{"formula": "α-cristobalite SiO2(101) with a single-silanol density of 4.9 nm⁻²", "case": "band of the symmetric Si-C stretch of CH3 bonded to Si (one mode per cell) at the reacting site after the step Hf-O-H* + SiMe3(NMe2) → Hf-O-SiMe3* + HNMe2 (earlier: HfCl4 binds at O-H and loses Cl as HCl, then H2O replaces the grafted group's Cl with OH, releasing HCl (three times)), supercell cross-section 1.6 nm²", "xc": "DFT (PBEsol)", "remark": "not checked against measurements; another conformer than in r2SCAN+rVV10; a dipole slope is far from the other methods'; the product may have lower forms; rough, from few k-points", "IR band intensity per simulation cell (sum over both field directions parallel to the surface) [km/mol]": 4.8}